Computed values

## monoclinic H₈N₄NaY (space group Cc, No. 9)
r2SCAN shifted to the HSE06 gap results
refractive index n (λ → ∞): 1.67
electronic dielectric constant: 2.80
refractive index at 589 nm: 1.70
long-wavelength Δn: 0.033
refractive-index anisotropy at 589 nm: 0.042
Abbe number Vd: 35

## triclinic C₁₆H₁₃Cl₂FN₂OS (space group P1̄, No. 2)
r2SCAN+rVV10 shifted to the HSE06 gap results
refractive index n (λ → ∞): 1.84
electronic dielectric constant: 3.39
refractive index at 589 nm: 1.93
long-wavelength Δn: 0.413
refractive-index anisotropy at 589 nm: 0.552
Abbe number Vd: 9.8